The V$_\text{Ca}$–V$_\text{F}$ pair in CaF$_2$ [Fm$\bar{3}$m] (in the q = -1 charge state) was studied in DFT (r2SCAN) (remark: such values missed their lab check, which had only other elements), where its initial-state Ca 2p binding-energy shift from the perfect crystal (mean over 3 atoms 4.0 Å from the defect's centre) equals -0.58 eV and its initial-state Ca 2p binding-energy shift from the perfect crystal (one atom 4.8 Å from the defect's centre) equals -0.71 eV.